Computed values

InAlCl₆ (C2), 2D form, 4-layer-thick film
functional: r2SCAN+D3(BJ)
conduction band minimum below the vacuum level: 3.80 eV

Ga₂AlAsSe₃ (Cm), (0 1 0)-oriented surface, thickness t = 7.7 Å
functional: r2SCAN+D3(BJ)-ATM
remark: doubtful: the cells may differ in a second way, such as a distortion that only some of them made, so their differences needn't come from the stated change
conduction band minimum below the vacuum level: 4.03 eV

InGaAl₃P₅ (R3m), (11-20)-oriented surface, thickness t = 3.9 Å
functional: LAK
conduction band minimum below the vacuum level: 3.54 eV

Rb₂PdO₂ (Cmc2₁), (0 1 0)-oriented surface, thickness t = 16.8 Å
functional: WC
conduction band minimum below the vacuum level: 0.53 eV